Simulation summary

HSE06 run on H interstitial near the interface of a-SiO₂ and the (010) face of β-phase Ga₂O₃, 2.1 Å into the β-Ga2O3 from interface 2, bonded to 1 O at charge +1, bonded to 1 O at charge -1 (remark: one site in one model; one charge is only metastable; the H stays a proton, with its electrons on the stack's own atoms; this method missed its lab check) finished: Fermi-level position of the +1/-1 charge-state crossover above the β-Ga₂O₃ VBM = 4.37 eV, transition level below conduction band of β-Ga2O3 (+1/-1) = -0.18 eV, defect level (+1/-1) above EV of a-SiO₂ = 4.14 eV, thermodynamic transition level (+1/-1), energy below the conduction band minimum of amorphous SiO₂ = 3.33 eV